Simulation summary

We ran r2SCAN+D3(BJ) on an isolated sheet of O6Sn5Zn in Pm, monoclinic (2 layers) and found that its direction-averaged hole mass m_h (harmonic mean) is 1.333 mₑ.
When ordered In0.75Ga0.25Se0.75S0.25 in Cm, monoclinic is calculated with PBE+D3(BJ), the direction-averaged hole mass m_h (harmonic mean) is 0.179 mₑ.
We ran DFT-PBE on FeSTe in Pmn21, orthorhombic and found that its direction-averaged hole mass m_h (harmonic mean) is 0.637 mₑ.
When ordered Hf0.5Zr0.5GeO4 in I-4m2, tetragonal is calculated with DFT-PBEsol, the direction-averaged hole mass m_h (harmonic mean) is 2.295 mₑ.
When Ge4O12SnTi in C2, monoclinic is calculated with DFT-PBEsol, the direction-averaged hole mass m_h (harmonic mean) is 2.456 mₑ, the maximum zone-centre phonon frequency ω_max of the modelled cell is 936.8 cm⁻¹ and the enthalpy of mixing ΔH_mix from the C2/c end members TiGe2O6 and SnGe2O6 is -1.737 meV atom⁻¹.
We ran DFT (r2SCAN) on GeO4Zr in Cmmm, orthorhombic and found that its direction-averaged hole mass m_h (harmonic mean) is 1.712 mₑ, its G_Hill is 115.3 GPa and its Young's modulus E in the Hill approximation is 296.3 GPa.
We ran DFT-PBE on F7HMg2Zn2 in Cm, monoclinic (remark: doubtful) and found that its direction-averaged hole mass m_h (harmonic mean) is 2.977 mₑ.
We ran DFT (LDA) on SnPtS4 in P2/m and found that its direction-averaged hole mass m_h (harmonic mean) is 0.462 mₑ.